Formula  System  Method  Remark  Result
clean RuAl(110)  surface Al atom (bonded to 6 Ru and 3 Al, and to N of the adsorbate; 0.2 Å above the adsorbate-free surface's top heavy atom) beside intact adsorbed ZrCp(NMe2)3, coverage 1.00 per nm²  PBEsol ΔSCF on r²SCAN+rVV10 geometries  its lab check passed, but had no case like this; its calibration, in a metal, may not carry over  Al 2p3/2 BE (vs. E$_{F}$, one-point calibration to experiment) 72.28 eV
amorphous Al2O3 with 7.2 F per nm²  surface Al atom (bonded to 2 F and O, and to 2 F of the adsorbate; 0.9 Å below the adsorbate-free surface's top heavy atom) beside reacted NF3 (split into NO (with O from the slab, with no bond to the surface) and 3 × F (on Al)), coverage 0.90 per nm²  PBEsol ΔSCF on r²SCAN+rVV10 geometries  its lab check passed, but had no case like this; one small patch, and a learned potential made the glass; the surface is metastable, as it has a lower form; its calibration, in a metal, may not carry over; other products may be lower  Al 2p3/2 XPS binding energy referred to the vacuum level of the surface before adsorption and calibrated to a single measured peak 81.71 eV